{"formula": "Na2UPuTe4", "sg": "P2/m", "xc": "r²SCAN+rVV10", "plasma frequency [eV]": 0.76, "rms Fermi velocity [×10⁵ m/s]": 1.49, "resistivity times mean free path [×10⁻¹⁶ Ω m²]": 171, "lowest plasma frequency [eV]": 0.18, "highest plasma frequency [eV]": 1.27, "resistivity times mean free path along best axis [×10⁻¹⁶ Ω m²]": 70.9}
{"formula": "Tb2ZrSe5", "sg": "Pnma, #62", "xc": "r2SCAN", "nearest neighbours (Zr–Se) [Å]": 2.64, "nearest neighbours (Tb–Se) [Å]": 2.94}
{"formula": "Y6PdTe2", "sg": "P-62m, #189", "xc": "r²SCAN+rVV10", "volume [Å³ per atom]": 27}
{"formula": "Ba6SrCa5", "sg": "Cmmm", "xc": "r2SCAN", "hydrostatic bulk modulus [GPa]": 11.5}
{"formula": "Pr6Si4S17", "sg": "P-1", "xc": "r2SCAN", "formation energy [eV per atom]": -1.7}
{"formula": "Ce2NpPuP4", "sg": "P2/m, #10", "xc": "r2SCAN", "nearest neighbours (Np–P) [Å]": 2.89, "nearest neighbours (Pu–P) [Å]": 2.90, "nearest neighbours (Ce–P) [Å]": 2.94}
{"formula": "Y4SiN3", "sg": "P63/mmc", "xc": "r2SCAN", "states at the Fermi level [per eV per atom]": 0.14}
{"formula": "La4Cu3MoO12", "sg": "P2_1/m, #11", "xc": "r2SCAN", "bulk over shear modulus": 2.61, "longitudinal sound speed [km/s]": 5.53, "transverse sound speed [km/s]": 2.78, "mean sound speed [km/s]": 3.12, "Debye temperature [K]": 378, "minimum lattice thermal conductivity [W/(m K)]": 1.0}
{"formula": "K2PbHgF8", "sg": "P2/m, #10", "xc": "r2SCAN", "hole mass (along b) [m_e]": 2.9, "hole mass (at 2° from a) [m_e]": 5.5, "hole mass (at 2° from the normal to the ab plane) [m_e]": 41}
{"formula": "Ag2InAsS4", "sg": "P1, #1", "xc": "r²SCAN with spin–orbit coupling", "valence spin splitting [meV]": 4, "valence spin splitting coefficient α [eV Å]": 0.09, "conduction spin splitting [meV]": 16}
{"formula": "YMgB14", "sg": "Imma, #74", "xc": "r2SCAN", "formation energy [eV per atom]": -0.2}
{"formula": "Cs2Hg3I8", "sg": "Cm, #8", "xc": "r²SCAN+rVV10", "gap slope with pressure [meV/GPa]": -66.4, "computed gap slope with log volume [eV]": 0.66, "computed least direct gap slope with log volume [eV]": 0.66, "hydrostatic bulk modulus [GPa]": 9.9}
{"formula": "Li2MgMn3O8", "sg": "P4_332, #212", "xc": "HSE06", "computed band gap [eV]": 3.8}
{"formula": "Pd2PtCu5", "sg": "I4/mmm, #139", "xc": "r2SCAN", "permittivity at 633 nm (ε1)": -13, "permittivity at 633 nm (ε2)": 19}
{"formula": "SrAgGe2", "sg": "P2_1/m, #11", "xc": "r2SCAN", "electrons per atom (filled shells, Ag 4d)": 9.8, "band centre from the Fermi level (filled shells, Ag 4d) [eV]": -5.31, "electrons per atom (filled shells, Ge 4s)": 1.5, "band centre from the Fermi level (filled shells, Ge 4s) [eV]": -8.71, "electrons per atom (filled shells, Ge 4p)": 3.3, "band centre from the Fermi level (filled shells, Ge 4p) [eV]": -2.94}
{"formula": "Ba2Au3P", "sg": "Pmm2, #25", "xc": "r2SCAN", "elastic constant (C11) [GPa]": 76.9, "elastic constant (C12) [GPa]": 32.3, "elastic constant (C13) [GPa]": 34.8, "elastic constant (C22) [GPa]": 110, "elastic constant (C23) [GPa]": 53.6, "elastic constant (C33) [GPa]": 103}